Computed values

rev-vdW-DF2 run on the reaction Ru(CH2CHCH2)2(cod)* → Ru(CH2CHCH2)(CH2CHCH)(cod)* + H* on Ru(0001) precovered with 1.9 CH2CHCH2 per nm², 1.59 nm² cell, cod: 1,5-cyclooctadiene (remark: this method missed its lab check on clean surfaces' barriers; any barrier to entering the layer is left out) finished: transition-state energy relative to the gas-phase reactant = -1.10 eV
r²SCAN+rVV10//rev-vdW-DF2 run on the reaction Mo(PhEt)2* → Mo(cyclo[C(CHCH3)CHCHCHCHCH])(PhEt)* + H* on Mo(321) precovered with 0.6 PhEt per nm², 1.67 nm² cell, PhEt: ethylbenzene (remark: the same calculation in rev-vdW-DF2 missed its lab check on clean surfaces' barriers; any barrier to entering the layer is left out) finished: transition-state energy relative to the gas-phase reactant = -5.60 eV